vacuum-separated HfO₂ (001) slab containing 6 cation planes and constructed from the tetragonal structure (space group P42/nmc), orientation given for a 3.6 × 3.6 × 5.2 Å bulk cell, top and bottom each with 1 × (O exchanged for 2 F) per 25 Å² | r2SCAN+rVV10 (remark: not checked against measurements; the film left that phase as it relaxed, and what it became depends on the search) | surface excess stress per side of the slab, parallel to the 5.04 Å cell axis (negative if compressive) -4.84 N/m | excess in-plane normal force per unit width per face perpendicular to the 5.04 Å cell edge (positive in tension) -5.85 N/m | abs. excess shear stress (per face, along the 5.04 Å cell axis) 1.38 N/m